Sn2GeSi (C2, No. 5), +2.4% strain applied along the [100] axis by r²SCAN -> d_max from Si to its first coordination shell 2.639 Å, mean transverse normal strain -0.527 %
Sr2SiF8 (C2/m, No. 12), +1% strain applied along the [001] axis by HSE06 -> d_max from Si to its first coordination shell 1.720 Å, mean transverse normal strain -0.236 %
Si3Se4 (Pbam, No. 55), -0.8% strain applied along the [010] axis by r²SCAN -> d_max from Si to its first coordination shell 2.955 Å, mean transverse normal strain -0.690 %
Si4CGe3 (Amm2, No. 38) by r²SCAN -> d_max from Si to its first coordination shell 2.370 Å
SiO2 (Ibam) by r²SCAN -> d_max from Si to its first coordination shell 1.622 Å
SiSSe (Cmmm, No. 65), P = 8 GPa by rev-vdW-DF2 -> d_max from Si to its first coordination shell 2.270 Å, relative change in volume ΔV/V_0 -19.90 %
Mg4Si3GeN8 (P1, No. 1), +1.2% strain applied along the [010] axis by r²SCAN -> d_max from Si to its first coordination shell 1.774 Å, mean transverse normal strain -0.310 %
C54-titanium disilicide by r²SCAN -> d_max from Si to its first coordination shell 2.791 Å
Cu2ZnSiS2Se2 (Fmm2, No. 42), P = 4 GPa by HSE06 -> d_max from Si to its first coordination shell 2.258 Å, relative change in volume ΔV/V_0 -4.783 %
TiMoGe2Si2 (Amm2), -2% uniaxial strain along [001] by r²SCAN -> d_max from Si to its first coordination shell 2.711 Å, mean transverse normal strain 0.477 %
Cu2SiSe3 (Imm2, No. 44), P = 1 GPa by r²SCAN -> d_max from Si to its first coordination shell 2.416 Å, relative change in volume ΔV/V_0 -1.337 %
CrB-type yttrium monosilicide by r²SCAN -> d_max from Si to its first coordination shell 2.497 Å
SiC (carborundum) (Imm2, No. 44), (001) plane strained biaxially by +1.5% by r²SCAN -> d_max from Si to its first coordination shell 1.957 Å, ε_zz (z normal to the (001) plane) -0.659 %
PbSi7C2Ge6 (Imm2), +0.8% uniaxial strain along [001] by r²SCAN -> d_max from Si to its first coordination shell 2.318 Å, mean transverse normal strain -0.255 %
Ge2SiN4 (Imma, No. 74), (001) plane strained biaxially by -1.5% by r²SCAN -> d_max from Si to its first coordination shell 1.902 Å, ε_zz (z normal to the (001) plane) 1.219 %
GeSi2C3 (Cm), +1% biaxial strain in the (001) plane by PBEsol -> d_max from Si to its first coordination shell 1.946 Å, ε_zz (z normal to the (001) plane) -0.458 %
CdZnSi2SbP3 (P1), at 6 GPa by HSE06 -> d_max from Si to its first coordination shell 2.488 Å, relative change in volume ΔV/V_0 -6.577 %
CdSnSiO5 (C2/c), at 4 GPa by HSE06 -> d_max from Si to its first coordination shell 1.631 Å, relative change in volume ΔV/V_0 -3.883 %
Y2AlSi2 (Immm), +1% biaxial strain in the (001) plane by r²SCAN -> d_max from Si to its first coordination shell 2.654 Å, ε_zz (z normal to the (001) plane) -0.557 %
Si4GeSn3 (Pmm2, No. 25), (010) plane strained biaxially by +1.6% by r²SCAN -> d_max from Si to its first coordination shell 2.616 Å, ε_zz (z normal to the (010) plane) -0.741 %
MoTiSiGe3 (C2, No. 5), (010) plane strained biaxially by -2.25% by r²SCAN -> d_max from Si to its first coordination shell 3.333 Å, ε_zz (z normal to the (010) plane) 2.335 %
Tl2SiSe3 (P-1, No. 2), (001) plane strained biaxially by -2.4% by HSE06 -> d_max from Si to its first coordination shell 2.321 Å, ε_zz (z normal to the (001) plane) 1.308 %
Sn5GeSi3C (Cm, No. 8), (001) plane strained biaxially by -3% by r²SCAN -> d_max from Si to its first coordination shell 2.611 Å, ε_zz (z normal to the (001) plane) 2.382 %
CaLaNi2Si4 (Amm2, No. 38), (100) plane strained biaxially by +2% by r²SCAN -> d_max from Si to its first coordination shell 2.452 Å, ε_zz (z normal to the (100) plane) -1.202 %
Si3C (Imm2, No. 44) by r²SCAN -> d_max from Si to its first coordination shell 2.286 Å
Sn3SiGe4 (Pmm2, No. 25) by r²SCAN -> d_max from Si to its first coordination shell 2.596 Å
GeSi7 (Pmm2, No. 25) by r²SCAN -> d_max from Si to its first coordination shell 2.398 Å
Ge2Sn5Si (Cmm2, No. 35), (001) plane strained biaxially by +3% by r²SCAN -> d_max from Si to its first coordination shell 2.658 Å, ε_zz (z normal to the (001) plane) -3.007 %
SnSiO4 (Cmmm, No. 65) by r²SCAN -> d_max from Si to its first coordination shell 1.865 Å
GeSi2 (Imma, No. 74), (001) plane strained biaxially by -3% by PBEsol -> d_max from Si to its first coordination shell 2.369 Å, ε_zz (z normal to the (001) plane) 2.312 %
TiSiO4 (titanium orthosilicate) (Cmmm, No. 65), P = 20 GPa by r²SCAN -> d_max from Si to its first coordination shell 1.780 Å, relative change in volume ΔV/V_0 -6.246 %
SiTe2 (silicon ditelluride) (Ibam, No. 72), (001) plane strained biaxially by -1.5% by r2SCAN+D3(BJ) -> d_max from Si to its first coordination shell 2.521 Å, ε_zz (z normal to the (001) plane) 0.094 %